Computed values

| Formula | Space group | Case | Theory | Remark | Result |
|---|---|---|---|---|---|
| HfZr2N3 | C2/m | - | PET-MAD-S 1.6 (machine-learned potential) | - | bulk modulus 212 GPa |
| Sc4InN5 | Immm | (010) surface, 4.6 Å film | DFT (PBE) | - | surface energy σ 1.00 J m⁻² |
| trigonal RuIr3Ni2Si3 | P3m1, trigonal | - | DFT (LDA) | - | electronic density of states near the Fermi level (within about 0.4 eV) 0.686 states/eV per atom |
| monoclinic TaVO5 | P21/m, monoclinic | - | DFT (r2SCAN) | doubtful: it includes the strain energy of another functional's geometry | formation energy from the elements -2.77 eV per atom |
| monoclinic ZrSnS4 | C2/m, monoclinic | atomically thin sheet, 1 layer | DFT (LDA) | doubtful: the gap is so narrow that the bands may be crossed or inverted | calculated VBM–CBM gap 0.13 eV |
| trigonal CuSi2P3 | P3m1, trigonal | arsenic-on-phosphorus substitution (next to 4 Si), 1 in 12 | DFT (PBE) | - | a-axis lattice constant 3.766 Å; c lattice constant 9.151 Å; mean distance between the dopant and its 4 nearest neighbours 2.432 Å; change in cell volume per atom 1.347 % |
| monoclinic HfZr2Ti2N5 | C2/m, monoclinic | neutral hafnium-on-zirconium antisite, 30-atom cell | PW91 | - | electronic density of states near the Fermi level (within about 0.4 eV) 0.371 states/eV per atom |
| trigonal Mg2Cd4S5Se | P3m1, trigonal | gold-on-magnesium substitution (next to 1 S and 3 Se), 1 in 6 | r2SCAN+rVV10 | doubtful | total spin moment per cell 1 Bohr magnetons; maximum site-projected spin moment 0.244 Bohr magnetons |
| trigonal Na2PdC2 | P-3m1, trigonal | iridium-on-palladium substitution, 1 in 6 | DFT (PBEsol) | doubtful | total spin moment per cell 1 Bohr magnetons; maximum site-projected spin moment 0.328 Bohr magnetons |
| cubic Al4As3P | P-43m, cubic | - | revPBE+D3(BJ) | - | electron band mass 0.30 m_0 |
| hexagonal BaSrMn2O6 | P-6m2, hexagonal | - | LDA+U | not the ground state | maximum site-projected spin moment 2.942 Bohr magnetons |
| rhombohedral AsPI6 | R3, rhombohedral | - | DFT (LDA) | - | formation energy from the elements -0.52 eV per atom |